Computed values

Cs4SSe3Te2 (P1, #1) by DD-RSH-CAM with spin-orbit coupling -> theoretical band gap Eg 2.21 eV
Ti8CN4 (P-4m2) by r2SCAN meta-GGA -> theoretical band gap Eg 0.00 eV
HgO18W6 (P6, #168) by HSE06 hybrid DFT -> theoretical band gap Eg 1.09 eV
MgNb2O4 (Pnnm) by HSE06 hybrid DFT -> theoretical band gap Eg 2.19 eV
Ba3O4Pd (I4/mmm, #139) by HSE06 hybrid DFT -> theoretical band gap Eg 3.69 eV
CuGa3P2Se2 (P-4m2, #115) by HSE06 hybrid DFT -> theoretical band gap Eg 1.57 eV
LuZn3Hf3F21 (Cmc21) by PBE0 -> theoretical band gap Eg 9.13 eV
rosickyite (S) by HSE06+D3 -> theoretical band gap Eg 3.20 eV [expt.: S (native sulfur, Fddd): band gap = 2.6 eV (approximate)]
Ir4LaSb9Sn3 (R3, #146) by HSE06 hybrid DFT -> theoretical band gap Eg 0.47 eV
CuBe (Pm-3m) by DFT (PBEsol) -> theoretical band gap Eg 0.00 eV
B2HoIr3 (P6/mmm, #191) by r2SCAN meta-GGA (remark: 4f levels left out) -> theoretical band gap Eg 0.00 eV
CdCu2Se4Ti (Pmn2_1, #31) by HSEsol -> theoretical band gap Eg 1.66 eV